DFT results

SiBCP [#156], H_i defect / the study of a defect (r2SCAN, against HSE06's band edges) / E_form (mid-gap Fermi level, growth conditions favoring the defect) 2.30 eV
Zn2AlVN4 (zinc aluminum vanadium nitride) [#7], Si_V defect / the study of a defect (r2SCAN, against HSE06's band edges, with one trapped carrier's self-interaction removed) / E_form (mid-gap Fermi level, growth conditions favoring the defect) 0.63 eV
Cu3PSe3S [#31], H_i defect / the study of a defect (r2SCAN, against HSE06's band edges) / E_form (mid-gap Fermi level, growth conditions favoring the defect) 1.84 eV
La2Pt2O5 (lanthanum platinum oxide) [#84], N_O defect / the study of a defect (r2SCAN, against HSE06's band edges) / E_form (mid-gap Fermi level, growth conditions favoring the defect) 2.61 eV